Computed values

Ag3Cu2GaNi2 [Pmmm] | PET-OMat-S (machine-learned potential) (remark: without LO-TO splitting) | ω_max(Γ): 219 cm^-1
rhombohedral stannous telluride | PET-OMAD-S (machine-learned potential) (remark: without LO-TO splitting) | ω_max(Γ): 31 cm^-1 [experiment: SnTe (rock salt, Fm-3m): zone-centre TO phonon 3.2 meV (4 K)]
MoNbS4 [Cm] | rev-vdW-DF2 (remark: without LO-TO splitting) | ω_max(Γ): 388 cm^-1
Cr2Tl [I4/mmm], +0.5% axial strain in the [001] direction | PBEsol (remark: without LO-TO splitting) | ω_max(Γ): 334 cm^-1
nickelous bromide, two-dimensional structure | SevenNet-0 (machine-learned potential) (remark: without LO-TO splitting) | ω_max(Γ): 185 cm^-1
Nb2O12Si3Zr [P1] | SevenNet-l3i5+D3(BJ) (machine-learned potential) (remark: without LO-TO splitting) | ω_max(Γ): 1030 cm^-1
cubic trivanadium silicide, biaxial ε∥ = +0.5%, (111) plane | PBEsol (remark: without LO-TO splitting) | ω_max(Γ): 351 cm^-1
rock-salt VC [Fm-3m] | r2SCAN (remark: without LO-TO splitting) | ω_max(Γ): 534 cm^-1